First-principles data

| Formula | Space group | Functional | Remark | Enthalpy of formation [eV atom⁻¹] | measured |
|---|---|---|---|---|---|
| Cu2CdSiS2Te2 | No. 5 | r2SCAN | - | -0.41 | - |
| ordered HgS0.5Se0.25Te0.25 | No. 82 | r2SCAN | - | -0.22 | - |
| MgIn2Te4 | P-42m | PBEsol+D3(BJ) | - | -0.36 | - |
| HfSiO4 | I-4m2 | r2SCAN | doubtful: two programs disagree under PBEsol | -3.31 | HfSiO4 (hafnon (zircon structure), I41/amd): formation enthalpy = -2050.6 kJ/mol, or -3.5422 eV/atom (298 K, drop solution calorimetry) |
| Mg4LaCd | No. 123 | AM05 | - | -0.08 | - |
| Mg5Se2STe2 | Cm | PBEsol+D3 | doubtful: it includes the strain energy of another functional's geometry | -1.08 | - |
| InGa3BP5 | No. 160 | LDA | doubtful: it includes the strain energy of another functional's geometry | -0.18 | - |
| CsKTe | No. 166 | MACE-MPA-0 (machine-learned potential) | - | -1.04 | - |
| Pt6ZnSb | No. 225 | r2SCAN | - | -0.29 | - |
| InGa5BSb7 | No. 160 | PET-OMAD-S (machine-learned potential) | - | 0.04 | - |
| B6AsP3Sb2 | P1 | PBEsol | - | -0.04 | - |
| LaHgS2 | No. 51 | HSE06 | - | -1.14 | - |
| ZnGa2Se3S | Cm | HSE06 | - | -0.79 | - |
| La7Tl | No. 225 | SevenNet-0 (machine-learned potential) | - | -0.10 | - |
| Rb2TeBr4I2 | No. 12 | LDA | doubtful: it includes the strain energy of another functional's geometry | -1.24 | - |
| YTi3 | No. 63 | rev-vdW-DF2 | doubtful: it includes the strain energy of another functional's geometry | 0.21 | - |
| Mo2RuNi | No. 65 | revTPSS | - | 0.03 | - |
| NaSrP | F-43m | RPA@r²SCAN | - | -0.95 | - |
| Sc2BiO2 | No. 139 | r2SCAN | - | -2.79 | - |
| SrRuFeB2 | I-4m2 | r2SCAN | - | -0.28 | - |
| Rb6Cl2I3Br | No. 5 | MACE-MPA-0 (machine-learned potential) | - | -1.80 | - |
| Heusler TaRu2Al | - | LDA | - | -0.71 | - |
| LiKSO4 | I-4 | r²SCAN+D4 | - | -2.06 | - |
| TaNb | Fd-3m | PBEsol | - | 0.00 | - |
| Pb5C2Ge2Sn | No. 160 | PBEsol | - | 0.83 | - |
| RbLi2F3 | No. 71 | HSE06 | - | -2.93 | - |
| Ga2ZnGeN4 | No. 82 | PBEsol | - | -0.43 | - |
| ScCd2BiO6 | No. 146 | LDA | doubtful: it includes the strain energy of another functional's geometry | -1.94 | - |
| ordered CdGe0.5Si0.5As2 | No. 82 | SOGGA | - | -0.04 | - |
| Ba2MnH7 | No. 8 | PBEsol | - | -0.43 | - |
| B19 TiNi | Pmma | SevenNet-0 (machine-learned potential) | - | -0.43 | TiNi (phase not stated): formation enthalpy = -67.8 kJ/mol |
| Al2ScZn | No. 216 | HSE06 | doubtful: it includes the strain energy of another functional's geometry | -0.14 | - |